| crystal | symmetry | case | theory | remark | result |
|---|---|---|---|---|---|
| TaAl3 | I4/mmm | TiAl3-type (D0_22), 0.2 at.% Al-rich | r2SCAN + dilute-defect thermodynamics | this method missed its lab check on diffusion in compounds | c-axis effective activation energy for diffusion mediated by Al vacancies at 300 °C, E_f + E_m 3.52 eV; effective activation energy for diffusion along c via the Al antisite-vacancy pair at 300 °C (formation + migration) 6.27 eV; effective activation energy for diffusion along c via the Ta antisite-vacancy pair at 300 °C (formation + migration) 7.02 eV; apparent activation energy for diffusion parallel to c by the Al interstitial mechanism at 300 °C, formation and migration energies combined 5.43 eV; apparent activation energy for diffusion parallel to c by the Ta interstitial mechanism at 300 °C, formation and migration energies combined 9.37 eV |
| ZrAl3 | I4/mmm | 0.2 at% Al above stoichiometry, D0_23 (tI16) polymorph | PBEsol + dilute-defect thermodynamics | the same calculation in r2SCAN missed its lab check on diffusion in compounds | c-axis effective activation energy for diffusion mediated by Al vacancies at 300 °C, E_f + E_m 3.23 eV |
| YAl3 | P63/mmc | 0.2 at.% Y-rich | RPBE + dilute-defect thermodynamics | the same calculation in r2SCAN missed its lab check on diffusion in compounds | Q_eff for basal-plane diffusion via Al vacancies at 300 °C, E_f + E_m 2.62 eV; Arrhenius activation energy of D_⊥c for the Al antisite-vacancy pair at 300 °C, including defect formation and migration 10.13 eV; Arrhenius activation energy of D_⊥c for the Y antisite-vacancy pair at 300 °C, including defect formation and migration 2.25 eV; Q_eff (E_f + E_m) for diffusion via Al interstitials, ⊥ c, 300 °C 3.76 eV |
| Al3Zr4 | P6/mmm | 0.2 at.% Al-rich | RPBE + dilute-defect thermodynamics | the same calculation in r2SCAN missed its lab check on diffusion in compounds | Q_eff for basal-plane diffusion via Al vacancies at 300 °C, E_f + E_m 3.74 eV; Arrhenius activation energy of D_⊥c for the Zr antisite-vacancy pair at 300 °C, including defect formation and migration 6.67 eV; Q_eff for basal-plane diffusion via divacancies at 300 °C, E_f + E_m 5.47 eV |
| Al2Au | Fm-3m | 0.2 at.% Au-rich | r2SCAN + dilute-defect thermodynamics | this method missed its lab check on diffusion in compounds | effective activation energy for Al vacancy-mediated diffusion at 300 °C (formation + migration) 2.19 eV; effective activation energy for Au vacancy-mediated diffusion at 300 °C (formation + migration) 5.05 eV; total effective activation energy Q for diffusion by the Al antisite/vacancy defect pair at 300 °C, sum of formation and migration terms 7.42 eV; total effective activation energy Q for diffusion by the Au antisite/vacancy defect pair at 300 °C, sum of formation and migration terms 1.97 eV; apparent activation energy for interstitial-mediated diffusion at 300 °C, Al interstitial, formation plus migration 3.21 eV; apparent activation energy for interstitial-mediated diffusion at 300 °C, Au interstitial, formation plus migration 1.94 eV |
| TiAl2 | Cmmm | Al content 0.2 at.% above stoichiometry, b axis longer than a | PBEsol + dilute-defect thermodynamics | the same calculation in r2SCAN missed its lab check on diffusion in compounds | effective activation energy for Al vacancy-mediated diffusion along the a axis at 300 °C (formation + migration) 3.17 eV; effective activation energy for Ti vacancy-mediated diffusion along the a axis at 300 °C (formation + migration) 3.04 eV; effective activation energy for diffusion along a via the Al antisite-vacancy pair at 300 °C (formation + migration) 2.83 eV; effective activation energy for diffusion along a via the Ti antisite-vacancy pair at 300 °C (formation + migration) 5.47 eV; effective activation energy for Al interstitial-mediated diffusion along the a axis at 300 °C (formation + migration) 3.59 eV |
| Cu3Al | Pmmn | 0.2 at.% excess Cu, with the a axis shorter than b | r2SCAN + dilute-defect thermodynamics | this method missed its lab check on diffusion in compounds | effective activation energy for Al vacancy-mediated diffusion along the a axis at 300 °C (formation + migration) 2.21 eV; effective activation energy for Cu vacancy-mediated diffusion along the a axis at 300 °C (formation + migration) 2.01 eV; effective activation energy for diffusion along a via the Cu antisite-vacancy pair at 300 °C (formation + migration) 2.02 eV; effective activation energy for Cu interstitial-mediated diffusion along the a axis at 300 °C (formation + migration) 3.25 eV |
| Al3Ni5 | Cmmm | Al content 0.2 at.% above stoichiometry, b axis longer than a | RPBE + dilute-defect thermodynamics | the same calculation in r2SCAN missed its lab check on diffusion in compounds | c-axis effective activation energy for diffusion mediated by Al vacancies at 300 °C, E_f + E_m 2.82 eV; c-axis effective activation energy for diffusion mediated by Ni vacancies at 300 °C, E_f + E_m 2.46 eV; effective activation energy for diffusion along c via the Al antisite-vacancy pair at 300 °C (formation + migration) 2.42 eV; apparent activation energy for diffusion parallel to c by the Ni interstitial mechanism at 300 °C, formation and migration energies combined 3.91 eV |
| Al3Ti | I4/mmm | 0.2 at.% excess Al, D022 structure | PBEsol + dilute-defect thermodynamics | the same calculation in r2SCAN missed its lab check on diffusion in compounds | c-axis effective activation energy for diffusion mediated by Al vacancies at 300 °C, E_f + E_m 3.86 eV; effective activation energy for diffusion along c via the Al antisite-vacancy pair at 300 °C (formation + migration) 4.58 eV; effective activation energy for diffusion along c via the Ti antisite-vacancy pair at 300 °C (formation + migration) 6.68 eV; apparent activation energy for diffusion parallel to c by the Al interstitial mechanism at 300 °C, formation and migration energies combined 3.54 eV; apparent activation energy for diffusion parallel to c by the Ti interstitial mechanism at 300 °C, formation and migration energies combined 6.42 eV |
| Al3Os2 | I4/mmm | 0.2 at.% Os-rich | RPBE + dilute-defect thermodynamics | the same calculation in r2SCAN missed its lab check on diffusion in compounds; uses lower magnetic states in which it wasn't relaxed | Q_eff for basal-plane diffusion via Al vacancies at 300 °C, E_f + E_m 2.53 eV; Arrhenius activation energy of D_⊥c for the Al antisite-vacancy pair at 300 °C, including defect formation and migration 6.71 eV; Arrhenius activation energy of D_⊥c for the Os antisite-vacancy pair at 300 °C, including defect formation and migration 2.45 eV; Q_eff (E_f + E_m) for diffusion via Al interstitials, ⊥ c, 300 °C 5.33 eV |
| CuAl | C2/m | 0.2 at.% excess Al, cell with β = 125° | r2SCAN + dilute-defect thermodynamics | this method missed its lab check on diffusion in compounds | effective Arrhenius activation energy at 300 °C for vacancy-mechanism diffusion along [010] via V_Al, vacancy formation included 2.01 eV; effective Arrhenius activation energy at 300 °C for vacancy-mechanism diffusion along [010] via V_Cu, vacancy formation included 1.62 eV; effective activation energy for diffusion via Al interstitials along the b axis at 300 °C (formation + migration) 1.57 eV; effective activation energy for diffusion via Cu interstitials along the b axis at 300 °C (formation + migration) 2.14 eV |
| Al2Cu | I4/mcm | 0.2 at.% Al-rich | PBEsol + dilute-defect thermodynamics | the same calculation in r2SCAN missed its lab check on diffusion in compounds | c-axis effective activation energy for diffusion mediated by Al vacancies at 300 °C, E_f + E_m 2.13 eV; c-axis effective activation energy for diffusion mediated by Cu vacancies at 300 °C, E_f + E_m 1.20 eV; effective activation energy for diffusion along c via the Al antisite-vacancy pair at 300 °C (formation + migration) 1.21 eV; effective activation energy for divacancy-mediated diffusion along the c axis at 300 °C (formation + migration) 2.41 eV; apparent activation energy for diffusion parallel to c by the Al interstitial mechanism at 300 °C, formation and migration energies combined 2.40 eV; apparent activation energy for diffusion parallel to c by the Cu interstitial mechanism at 300 °C, formation and migration energies combined 2.31 eV |